## amorphous InGaZnO4, H atom (neighbours Zn at 1.73 Å (which has 4 O); nearest O at 2.42 and 2.46 Å) with the most spin in its sphere at interstitial H (charge 0; as H on metal; nearest metals Zn at 1.7 Å, Zn at 2.7 Å, Zn at 2.8 Å, Ga at 2.9 Å and Zn at 3.0 Å)
r²SCAN results
remark: a learned potential made the glass; this form is never the stable one in HSE06
net s spin on the atom (in its PAW sphere): 0.270 electrons

## amorphous SiO2 with 4.1 OH per 100 Å² of surface, reaction O-H* + Ru(tmm)(CO)3 → O-Ru(CO)3(tmm·H)* (Ru(tmm)(CO)3 = tricarbonyl(trimethylenemethane)ruthenium) at a full inhibitor layer of benzotriazole (bound by benzotriazole + OH* → C6H4N3* + H2O; 2.1 per nm²), less one molecule per cell,, 1.45 nm² of surface per supercell
HSE06-D3(BJ)//r2SCAN+rVV10 results
remark: not checked against measurements; a lower path may exist; one patch of a glass that a learned potential made; the reference layer relaxed to a lower form; the slab has a lower form
transition-state energy (relative to the separated reactants): 0.90 eV
activation barrier (from the adsorbed state): 1.67 eV
shift of the transition-state energy by the inhibitor (inhibited less uninhibited surface, each at its best site): 0.78 eV

## Si(100)-(2×1) with the dangling bond of each dimer atom saturated by H, gain peak (mostly the antisymmetric deformation of CH3 bonded to Si) in the infrared difference spectrum (after less before, reacting groups only, field normal to the surface, 20 cm-1 line width) of the step Si-H* + SiMe3Cl → Si-SiMe3* + HCl, computational cell 1.2 nm² in area
r2SCAN+rVV10 results
remark: not checked against measurements; this method's intensities are noisy on Si and Ge, and weak ones by twofold or more; the product may have lower forms
infrared intensity gained (per cell, as that of one line of the same height): 3.5 km/mol

## isolated slab with 6 metal-atom layers built from bulk non-polar Pbcn HfO2 in the (110) orientation, indices defined for lattice constants 4.9, 5.7, 5.2 Å, nothing adsorbed
r2SCAN+rVV10 results
remark: not checked against measurements; the k-mesh can miss a band edge
ionisation energy (mean of both faces): 6.79 eV
electron affinity (mean of both faces): 1.90 eV
calculated band gap (counting any surface states): 4.88 eV

## β-Si3N4(0001) surface with 6.0 NH2 and 6.0 NH groups per nm², Ga atom (in CH5GaN; bonded to N and C, and to 2 N of the surface) of the adsorbed product of the step N-GaMe2* + NH3 → N-GaMe(NH2)* + CH4 (earlier: GaMe3 binds at N-H and loses Me as CH4), adsorbed at an areal density of 0.67/nm²
r2SCAN on r2SCAN+rVV10 geometries results
remark: the product may have lower forms
Bader charge of Ga (ground state): 1.56 e
Bader charge of Ga (with the core hole, counting its charge): 1.88 e
adsorbate's gain of Bader electrons with the core hole (which overstates the charge transfer): 0.37

## bare Mo(110), reaction [C6H5N]H* + SiH3(NiPr2) → [C6H5N]SiH3* + HNiPr2 (SiH3(NiPr2) = (diisopropylamino)silane) at a full inhibitor layer of aniline (bound by aniline → C6H6N* + ½ H2; 2.6 per nm²), 1.54 nm² cell, gas at 10 Pa
transition-state theory on rev-vdW-DF2//r2SCAN+rVV10 results
remark: not checked against measurements; an unconfirmed saddle; with estimated vibrations
log10 of the rate constant of the reaction from the adsorbed state in s⁻¹ (250 °C): -4.6

## amorphous In-Ga-Zn-O (In:Ga:Zn = 1:3:6), O atom (bonded to 2 Ga and 2 Zn; 3.15 Å from the defect) at an O vacancy holding one H (charge -1; as H on metal; the missing O was bonded to 1 Ga and 2 Zn; nearest metals Ga at 1.5 Å, Zn at 1.7 Å, Zn at 1.8 Å, Zn at 2.7 Å and Ga at 3.3 Å)
r²SCAN results
remark: such values missed their lab check; a learned potential made the glass; metals trap two of the electrons, and in HSE06 such forms are almost never as stable as charge +1
quadrupole coupling C_Q of ¹⁷O: 2.90 MHz
field-gradient asymmetry η: 0.53

## gaseous bis(acetylacetonato)nickel (Ni(acac)2), Ni atom (bonded to 4 O), isolated molecular species
r2SCAN on r2SCAN+rVV10 geometries results
Bader charge of Ni (ground state): 1.06 e
Bader charge of Ni (with the core hole, counting its charge): 1.12 e

## C on Si's site with added H near the interface of SiO2 on the polar faces of 4H-SiC, 0.8 Å into the 4H-SiC from interface 1, the Si face, (0001), of 4H-SiC against SiO2
HSE06 results
remark: one site in one model; the passivant doesn't stay bonded at the defect; includes a wider rearrangement of the stack; its depth differs with its charge; this method missed its lab check
transition level above valence band of 4H-SiC (+3/+1): 0.00 eV

## reaction NiCp2(g) + 3 SiH2I2(g) → NiSi2(s) + 2 CpH(g) + SiI2(g) + 4 HI(g)
ωB97M-V with measured sublimation enthalpies and rev-vdW-DF2's formation energy of the solid results
remark: this method missed its lab check
reaction enthalpy at 298 K: 1.84 eV

## Cl on O's site in amorphous In-Ga-Zn oxide (In:Ga:Zn = 3:2:1), at an O site originally bonded to Ga at 1.88 Å, Ga at 1.89 Å, In at 2.25 Å, In at 2.29 Å
DD-PBE0 results
remark: a learned potential made the glass; not checked against measurements; one site in one model
transition level below conduction band (+1/-1): 0.12 eV

## dissociation of an isolated H2NCH2CH2NH2 molecule into NH2CHCH2NH2 and H⁻ upon capture of a free electron, parent molecule: ethylenediamine
r2SCAN-D4//ωB97X-D3(BJ) results
remark: not checked against measurements
thermochemical threshold energy at 0 K: 2.92 eV

## molybdenum nitride MoN in #62, H diffusing interstitially, rate-limiting transition state for 3D diffusion, H adjacent to 1 N
r²SCAN results
shortest H-N distance: 1.30 Å
distance of H from the nearest ideal N site: 1.13 Å
length of H's hop: 0.95 Å

## amorphous In-Ga-Zn-O (In:Ga:Zn = 3:1:1), In atom (neighbours O at 2.08, 2.13, 2.14 and 2.15 Å; nearest metal Ga at 3.08 Å; 1.92 Å from the defect) at an O vacancy (charge +1; the missing O was bonded to 4 In; nearest metals In at 1.9 Å, In at 2.1 Å, In at 2.3 Å, In at 2.8 Å and Zn at 3.8 Å)
r²SCAN results
remark: not checked against measurements; a learned potential made the glass; the structure isn't a minimum in HSE06; this method's Ga and In couplings were 30 to 70% too small in two measured radicals; the isotropic part lacks core polarization; this form is never the stable one in HSE06
isotropic ¹¹⁵In hyperfine coupling: 878 MHz
principal ¹¹⁵In hyperfine value (smallest in size): 839 MHz
principal ¹¹⁵In hyperfine value (middle in size): 843 MHz
principal ¹¹⁵In hyperfine value (largest in size): 953 MHz

## alpha-Al2O3, vacancy on the Al sublattice, q = -3
HSE06 results
remark: a lower structure may have been missed; this charge state may not be the stable one
distance from the vacant site to O (the 3 nearest O): 2.01 Å
distance from the vacant site to O (the 4th to 6th nearest O): 2.11 Å

## aluminum nitride AlN in #186, ordered Sc-for-Al substitution (1 per 6 Al sites), wurtzite phase, neutral Al5ScN6 cell with P31m symmetry, sheared on the (10-10) plane in the [-12-10] direction, all other stresses relaxed to zero
RPBE results
true shear stress (at 1.4% shear strain): 1.34 GPa
true shear stress (at 3.5% shear strain): 3.31 GPa
true shear stress (at 7% shear strain): 6.39 GPa
true shear stress (at 10.5% shear strain): 9.08 GPa
true shear stress (at 14% shear strain): 11.2 GPa
true shear stress (at 17.5% shear strain): 12.8 GPa